[HSE06-D3(BJ)//r2SCAN+rVV10] native oxide of molybdenum, modeled as amorphous MoO₃ with 4.1 OH per nm², reaction O-H* + MoCl5 → O-MoCl4* + HCl at a full inhibitor layer of aniline (bound by aniline + OH* → C6H6N* + H2O; 2.7 per nm²), less one molecule per cell,, 1.46 nm² cell (remark: not checked against measurements; from a constrained structure, not a true saddle; one patch of a glass that a learned potential made; the constraint may raise the top): ETS relative to the separated reactants = -1.00 eV, activation barrier relative to the adsorbed state = 0.89 eV, change in transition-state energy due to the inhibitor (inhibited − uninhibited, most favorable site on each) = -0.87 eV
[HISS] hydrogen interstitial defect in amorphous In-Ga-Zn oxide of metal composition In:Ga:Zn = 1:4:1, 174-atom sample no. 1, Fermi level at the conduction band minimum, against ½H2 (remark: a learned potential made the glass; not checked against measurements): formation energy of the most favorable site in the +1 charge state = -0.41 eV, minimum E_form over sites (q = -1, non-hydride structures omitted at q = -1) = -0.58 eV
[DFT-r2SCAN] fcc aluminium, diffusion of Al-site Sn via Al vacancies, path: the lowest for long-range travel (remark: the same calculation in PBEsol missed its lab check): volume of migration, defined as +∂Em/∂p = 4.3 Å3, biaxial strain sensitivity of the activation energy for migration, (111) plane, tension positive, signed minimum over orientations = -42 meV/%, maximum ∂Em/∂ε_biax over orientations, (111) plane, tensile strain positive = -16 meV/%, min. dE_m/dε over orientations (uniaxial stress ∥ [100], tensile ε > 0) = -54 meV/%, upper limit over orientations of the slope of hopping barrier versus tensile strain, uniaxial loading along [100] = 23 meV/%
[r2SCAN-D4/SMD//B3LYP-D4 with no outer waters] the aqueous conversion of [WO2(HPO4)(OH)(H2O)2]⁻ (distorted octahedral, singlet, ligand bound by 1 phosphoryl O, protonated at phosphoryl O) to [WO2(HPO4)(OH)]⁻ (trigonal bipyramidal, singlet, ligand bound by 2 phosphoryl O, protonated at phosphoryl O), balanced by liquid water; ligand, in any protonation state: phosphate (remark: not checked against measurements): Gibbs energy change under standard-state conditions at 25 °C = 0.2 kJ mol⁻¹
[HSE06 on r2SCAN geometries] am-Ga₂O₃, O atom (bonded to 3 Ga; 2.96 Å from the defect) (the lower in coupling of 2 such) at an O vacancy (charge 0; the missing O was bonded to 3 Ga; nearest metals Ga at 1.2 Å, Ga at 1.9 Å, Ga at 2.5 Å, Ga at 3.3 Å and Ga at 3.4 Å) (remark: such values missed their lab check; a learned potential made the glass; includes a lasting rearrangement of the glass): ¹⁷O quadrupole coupling constant (C_Q) = 5.47 MHz
[RPBE on rescaled r2SCAN geometries] additional H atom in a-Mo₂C, in one cell, at the most stable site, with nearby atoms Mo 1.81, Mo 1.88, Mo 2.00 Å away, without zero-point energy (remark: not checked against measurements; a learned potential made the glass): E_sol (most stable site, per atom, vs. H₂ gas) = 0.07 eV
[HISS] wurtzite aluminium nitride, Al vacancy (VAl), net spin 2 μB at charge -1 and 1 μB at charge -2 (remark: such values missed their lab check): Franck–Condon relaxation energy in charge state -1 after a vertical transition from charge state -2 = 0.87 eV, SHR in charge state -1, from the geometry of charge state -2 = 13, 1D effective phonon energy ħΩ, charge -1, -1/-2 CCD = 60 meV, Franck–Condon relaxation energy in charge state -2 after a vertical transition from charge state -1 = 0.90 eV, SHR in charge state -2, from the geometry of charge state -1 = 13, 1D effective phonon energy ħΩ, charge -2, -1/-2 CCD = 63 meV
[DFT-r2SCAN] amorphous In-Ga-Zn-O (In:Ga:Zn = 10:1:1), In atom (bonded to 6 O; 3.14 Å from the defect) at interstitial H (charge +1; as a hydroxyl; nearest metals In at 2.5 Å, In at 2.6 Å, In at 2.6 Å, In at 2.9 Å and In at 3.1 Å) (remark: such values missed their lab check, which had only other elements; a learned potential made the glass): ¹¹⁵In NQCC (C_Q) = 217 MHz, quadrupole asymmetry parameter η = 0.84
[r2SCAN+rVV10] unsupported (111) nanosheet comprising 5 cationic layers of orthorhombic Pca21-HfO₂, polar axis c, at -1.5% biaxial strain, bare (remark: not checked against measurements): polar displacement at the film centre normalised to bulk, projected on the bulk polarisation direction = 73 %, mid-film cation–anion polar displacement (in-plane magnitude) = 0.219 angstrom, polar displacement of cations relative to anions at the film center, toward the positive surface = 0.072 angstrom
[r2SCAN with spin–orbit coupling + Boltzmann transport with a constant relaxation time] Au₂Sc (I4/mmm), r2SCAN structure (remark: the same calculation in r2SCAN missed its lab check on Hall coefficients for a constant mean free path; the mean Hall coefficient's sign depends on the scattering that is assumed): low-field Hall coefficient R0 for H ∥ a at T = 295 K = -3.37 ×10⁻¹⁰ m³/C, low-field ordinary Hall coefficient RH at 295 K for B ∥ c = 1.68 ×10⁻¹⁰ m³/C, ordinary Hall coefficient R0 in the weak-field limit at 295 K, averaged over directions (negative for electron-like carriers) = -1.69 ×10⁻¹⁰ m³/C
[DFT-HSE06] oxygen vacancy (V_O) close to the interface between amorphous HfO₂ and amorphous InGaZn₄O₇, 0.9 Å into the amorphous InGaZn4O7 from interface 2, at a site bonded to 1 Hf + 1 In + 2 Zn (remark: one site in one model; a nearby site is lower; a lower state of another sort isn't counted; not converged with the cell's size; a lower structure may be missing; this method missed its lab check): U_eff (q = +1) = 0.20 eV
[PBEsol on HSE06 geometries] α-quartz SiO2 (P3221), vacancy of Si next to interstitial H, charge 0, spin 1/2, about C1 symmetry, nucleus: Si with 4 O at 1.61 to 1.62 Å, 3.11 Å from the atom with the most spin (remark: the isotropic part lacks core polarization): ²⁹Si isotropic hf coupling (Axx + Ayy + Azz)/3 = 0.26 MHz, ²⁹Si dipolar hyperfine coupling T (A∥ = a_iso + 2T) = -0.41 MHz